When B7N5 (space group C2/m) is calculated with r²SCAN, the density is 2.05 g/cm³, the energy above competing phases is 237 meV/atom and the cohesive energy is 6.52 eV/atom. We ran r²SCAN on CoNiB2 (space group P2_1/m) and found that its theoretical band gap is 0.00 eV. We ran r²SCAN on ZrPtGe (space group F-43m) and found that its theoretical band gap is 1.35 eV. We ran r2SCAN+rVV10 on scheelite-type ErVO4 (remark: 4f moments left out) and found that its net magnetic moment is 0.00 μB per atom. We ran r²SCAN on MnFeCo (space group P2_1/m) and found that its formation energy is -0.02 eV per atom. We ran r²SCAN on Si3CO4 (space group C2/c) and found that its net magnetic moment is 0.00 μB per atom. When BaInGeF(102) surface (space group P4/nmm) is calculated with r2SCAN+rVV10, the surface energy is 0.61 J/m². We ran r2SCAN+rVV10 on AgBeAlTe3 (space group Cc) and found that its formation energy is -0.39 eV per atom. We ran HSE06 (on a learned potential's structures, which DFT didn't relax again where its forces were small, with any size correction from that potential's own relaxations, and in HSE06's lattice) on α-Fe2O3 (space group R-3c) (ion: H, by: interstitial, directions: 3) and found that its migration barrier for interstitial H in all three directions, by HSE06 is 0.68 eV. We ran r2SCAN+D4 on ThSi2N2 (space group P-3m1) and found that its shear modulus is 72 GPa and its Young's modulus is 187 GPa. When ThCr2Si2-type SmIr2Si2 is calculated with r²SCAN, the volume is 16.8 Å³ per atom. When Ti3Cu2Ag (space group P4/nmm) is calculated with r²SCAN (remark: the magnetic order is undecided), the largest atomic moment is 0.83 μB, the magnetisation is 0.00 T, the size of the spin polarisation at Fermi level is 0.00 % and the lead of parallel spins over the best other order is -3 meV per magnetic atom. We ran r²SCAN on NaLiGd2Si4N8(012) surface (space group Pca2_1) (remark: may be polar) and found that its surface energy is 1.80 J/m². When MgNi8Zn11Ge4(001) surface (space group Imm2) is calculated with RPBE (remark: on the Ni2Zn side of (001), C next to Ni, O to Mg, Ni and Zn), the energy of CO2's fragments side by side in RPBE is -0.10 eV. When SrGa2SiO6 (space group P2_1/c) is calculated with HSE, the theoretical least direct gap is 5.26 eV and the theoretical band gap with spin-orbit coupling is 5.26 eV. We ran r2SCAN+rVV10 on Mg10Sb2Te7 (space group R-3m) and found that its net magnetic moment is 0.00 μB per atom.